Calculated properties

Q: What does PET-MAD-S 1.6 (machine-learned potential) give for monoclinic Ag2La3SrZn2 (No. 8) (remark: doubtful: the cell and its end members may not have kept one structure)?
A: The energy of mixing from Sr2AgZn and La2AgZn in the Amm2 structure is 4.583 meV/atom.

Q: What does PET-MAD-S 1.6 (machine-learned potential) give for monoclinic AgLaSrZn (No. 6) (remark: doubtful: it relaxed to a cell whose proportions differ from the given one's by over 8%)?
A: The energy of mixing from Sr2AgZn and La2AgZn in the Amm2 structure is 11.55 meV/atom.